Calculated properties

zinc-doped wurtzite BeO (25% of cation sites) (0 GPa, one Be36Zn12O48 quasirandom supercell, spatially uniform +P to −P switching through P6_3/mmc) was studied in HSE06 on r2SCAN+rVV10 geometries, where its calculated band gap (at the transition state) equals 5.33 eV.
A free-standing 0.81 nm diameter [100] nanowire of Al3Hf (space group I4/mmm) (D022 structure, 12 atoms per repeat, as Al9Hf3, 300 K, current along the wire) was studied in PBEsol on rescaled r2SCAN geometries (remark: not checked against measurements; functionals differ widely on its moments), where its ballistic conductance equals 5.19 G₀, its ballistic conductance per cross-sectional area equals 0.774 ×10¹⁵ S/m², its ratio to the bulk's ballistic conductance per area equals 1.49 and its ratio to the bulk's conductivity (at the same constant relaxation time) equals 0.952.
Within r2SCAN+rVV10 on rev-vdW-DF2 geometries, an ordered monolayer of the alkyne C12H5F17 (R-C≡CH → RCC* + ½ H2, R = 1H,1H,2H,2H-perfluorodecyl) on bare Al(111) surface (remark: not checked against measurements; a thicker slab binds a little more weakly; a small difference, which magnifies errors) is found to have a reaction energy per added molecule (on going from 2.42 to 2.90 per nm², negative if favourable) of -0.9 eV and a reaction energy per added molecule (on going from 2.90 to 3.63 per nm², negative if favourable) of -1.0 eV.
The band of the O-H stretch of OH bonded to two Hf (the higher in wavenumber of 2 such; one mode per cell) at the reacting site after the step O-H* + O-MoO2Cl* → (O)2MoO2* + HCl (earlier: MoO2Cl2 binds at O-H and loses Cl as HCl) on hydroxylated monoclinic HfO2(001), with 7.6 bridging OH per nm² (1.1 nm² cell) was studied in GGA-PBEsol (remark: not checked against measurements; the product may have lower forms; rough, from few k-points), where its infrared intensity (per cell, summed over both in-plane directions) equals 75 km/mol.